Simulation summary

At the CHGNet 0.3.0 (machine-learned potential) level, A15 V3Au (under uniaxial strain of +1% in the [001] direction) shows an E(ε) − E(0) of 0.440 meV/atom and an applied uniaxial stress (σ > 0 for tension) of 0.855 GPa.

At the MACE-MPA-0 (machine-learned potential) level, barium palladium nickel antimonide (Ba2PdNiSb2) in P-6m2 (biaxially strained by +2.4% in the (0001) plane, cell otherwise fixed) shows an E(ε) − E(0) of 14.65 meV/atom and an average in-plane stress (tensile positive) of 3.091 GPa.

According to CHGNet 0.3.0 (machine-learned potential), β-Cr2N (under uniaxial strain of -2.4% in the [0001] direction, other dimensions fixed) has an E(ε) − E(0) of 5.981 meV/atom and an applied uniaxial stress (σ > 0 for tension) of -7.960 GPa.

According to PET-OMat-S (machine-learned potential), Cd2Hg4S3Se3 in P3m1 (biaxial ε_∥ = +3.6%, (0001) plane) has an E(ε) − E(0) of 17.68 meV/atom and an average in-plane stress (tensile positive) of 2.631 GPa.

At the DFT-r2SCAN level, Zr2IrRu3 in R-3m (+1.5% biaxial strain in the (0001) plane) shows an E(ε) − E(0) of 8.709 meV/atom and an average in-plane stress (tensile positive) of 5.582 GPa.

According to DFT (LDA), Pb2HgO2Cl2 in C2/m (biaxial ε_∥ = +1.2%, (010) plane) has an E(ε) − E(0) of 0.951 meV/atom and an average in-plane stress (tensile positive) of 0.610 GPa.

According to PET-OMat-S (machine-learned potential), intermetallic La6CoSn2 in P-62m (biaxially strained by +1.5% in the (0001) plane, cell otherwise fixed) has an E(ε) − E(0) of 3.647 meV/atom and an average in-plane stress (tensile positive) of 1.208 GPa.

At the DFT-PBEsol level, HfZrSn2S8 in C2/m (-1.2% biaxial strain in the (001) plane) shows an E(ε) − E(0) of 2.279 meV/atom and an average in-plane stress (tensile positive) of -1.231 GPa.

According to DFT (LDA), LaYScAlO6 in R3 (under uniaxial strain of -1% in the [11-20] direction) has an E(ε) − E(0) of 0.902 meV/atom and an applied uniaxial stress (σ > 0 for tension) of -2.409 GPa.

According to PET-OMat-S (machine-learned potential), B2 AgCd (biaxial ε_∥ = +1.5%, (001) plane) has an E(ε) − E(0) of 0.494 meV/atom and an average in-plane stress (tensile positive) of 0.299 GPa.

According to PET-MAD-S 1.6 (machine-learned potential), B3 BeTe (under uniaxial strain of -1.2% in the [110] direction) has an E(ε) − E(0) of 0.971 meV/atom and an applied uniaxial stress (σ > 0 for tension) of -1.185 GPa.

At the r2SCAN+D3(BJ) level, C2H18CdN2O12S2 in P-1 (biaxial ε_∥ = +0.8%, (001) plane) shows an E(ε) − E(0) of 0.244 meV/atom and an average in-plane stress (tensile positive) of 0.482 GPa.

At the DFT-PBEsol level, Hf6CN5 in C2/m (-2.4% uniaxial strain along [010], other dimensions held) (remark: doubtful) shows an E(ε) − E(0) of 11.30 meV/atom.

At the MACE-MPA-0 (machine-learned potential) level, intermetallic Au3In2 in P-3m1 (biaxially strained by +1.6% in the (10-10) plane, cell otherwise fixed) shows an E(ε) − E(0) of 4.640 meV/atom and an average in-plane stress (tensile positive) of 1.974 GPa.

According to DFT-HSE06, 2H-BaNiO3 in P63/mmc (+2% biaxial strain in the (0001) plane) (remark: doubtful: two programs disagree under PBEsol) has an E(ε) − E(0) of 6.425 meV/atom.

According to GFN1-xTB (tight binding), titanium tantalum carbide (Ti3TaC3) in Cmcm (biaxial ε_∥ = +0.8%, (010) plane) has an E(ε) − E(0) of 1.991 meV/atom and an average in-plane stress (tensile positive) of 3.674 GPa.

At the r2SCAN+D3(BJ) level, NiAs-type AlAs in P6_3/mmc (biaxial ε_∥ = -2%, (0001) plane) (remark: doubtful) shows an E(ε) − E(0) of 7.299 meV/atom.

According to PET-OMat-S (machine-learned potential), Ge3Sn8C in P3m1 (biaxial ε_∥ = -3%, (0001) plane) has an E(ε) − E(0) of 14.73 meV/atom and an average in-plane stress (tensile positive) of -2.640 GPa.

According to PET-OMat-S (machine-learned potential), hafnium oxide (HfO2) in P4_2/nmc (under uniaxial strain of +0.8% in the [110] direction) has an E(ε) − E(0) of 0.944 meV/atom and an applied uniaxial stress (σ > 0 for tension) of 3.356 GPa.

According to r2SCAN+D3(BJ), 4Ha-TaSe2 (+3.6% [1-100]/[0001] shear strain) (remark: doubtful: the cell's symmetry or starting geometry may have kept it from a lower structure) has an E(ε) − E(0) of 1.404 meV/atom and a shear component of the stress tensor of 0.058 GPa.

According to MACE-MPA-0 (machine-learned potential), intermetallic Ta5Mn3 in P4/mmm (under uniaxial strain of +2.25% in the [001] direction, other dimensions fixed) has an E(ε) − E(0) of 8.630 meV/atom and an applied uniaxial stress (σ > 0 for tension) of 7.713 GPa.

According to DFT-PBEsol, Rb2GeClBr5 in I4mm (biaxially strained by +2.4% in the (001) plane, cell otherwise fixed) has an E(ε) − E(0) of 2.626 meV/atom and an average in-plane stress (tensile positive) of 0.577 GPa.

According to DFT (LDA), yttrium manganese iron germanide (YMnFeGe2) in I-4m2 (biaxially strained by +1.5% in the (001) plane, cell otherwise fixed) has an E(ε) − E(0) of 6.713 meV/atom and an average in-plane stress (tensile positive) of 4.567 GPa.

According to PET-OMAD-S (machine-learned potential), BaIr2BAs in I4mm (+1.8% [110]/[001] shear strain) has an E(ε) − E(0) of 0.786 meV/atom and a shear component of the stress tensor of 0.736 GPa.